DFT results

Compound  Case  Theory  Remark  Result
rocksalt MgO/BeO (001) superlattice  2 and 1 cation planes in turn, stress-free, space group Cm, pseudocubic axes a ≤ b, single domain at 0 K and fixed strain  r2SCAN+rVV10 with PBEsol's Born charges and ε∞  not checked against measurements; the rock-salt cell is probably only metastable; functionals give different forms of the rock-salt cell; functionals disagree on how polar it is; r2SCAN+rVV10 misses the rise in permittivity seen in real (Be,Mg)O films  cross-plane relative permittivity ε_r between applied fields of ±1 MV/cm 8.84; P_ind at 1 MV/cm along the stacking direction, stiffer sense 0.69 μC cm⁻²; energy density stored by a 1 MV/cm field perpendicular to the layers, in the stiffer (less polarizable) sense 0.34 J/cm³; polarization response to 1 MV/cm along the superlattice normal, in the softer sense 0.69 μC cm⁻²; energy density stored at 1 MV/cm normal to the layers, in the softer sense 0.35 J/cm³
lanthanum- and chlorine-doped TiO2 anatase (1 La in place of titanium and 1 Cl in place of oxygen in 16 formula units)  most stable ordering identified (P1), optimized at zero stress, undistorted anatase axes labeled so that a ≤ b, single-domain state at 0 K and fixed strain  DFT (PBEsol)  the same calculation in r2SCAN+rVV10 missed its lab check; the cell is polar, so this may be a frozen ferroelectric's response  ΔD/(ε_0 ΔE) along b between E = ±1 MV/cm 46.8; polarisation response to a 1 MV/cm field along b, in the less polarisable sense 3.96 μC cm⁻²; stored energy density at 1 MV/cm along the b axis for the stiffer field polarity 1.93 J/cm³; induced polarization along b at 1 MV/cm for the field polarity with the larger response 4.15 μC cm⁻²; volumetric capacitive energy density at 1 MV cm⁻¹ along b, for the field sign giving the larger induced polarization 2.07 J/cm³
anatase TiO2 with 1 Sb for Ti and 1 N for O in 16 formula units  lowest arrangement found, stress-free, space group Pm, the ideal anatase cell's axes a ≤ b, single domain at 0 K and fixed strain  r2SCAN+rVV10 with PBEsol's Born charges and ε∞  this method missed its lab check  ΔD/(ε_0 ΔE) along b between E = ±1 MV/cm 53.0; polarisation response to a 1 MV/cm field along b, in the less polarisable sense 4.60 μC cm⁻²; stored energy density at 1 MV/cm along the b axis for the stiffer field polarity 2.29 J/cm³; induced polarization along b at 1 MV/cm for the field polarity with the larger response 4.61 μC cm⁻²; volumetric capacitive energy density at 1 MV cm⁻¹ along b, for the field sign giving the larger induced polarization 2.30 J/cm³
perovskite SrHfO3 with 6 Sn for Hf in 8 formula units  one quasi-random cell, stress-free, space group P-1, pseudocubic axes a ≤ b ≤ c, single domain at 0 K and fixed strain  DFT (PBEsol)  not checked against measurements  secant permittivity along a between ±1 MV/cm 19.7; field-induced polarization along a at 1 MV/cm 1.66 μC cm⁻²; stored energy density at 1 MV/cm along a 0.83 J/cm³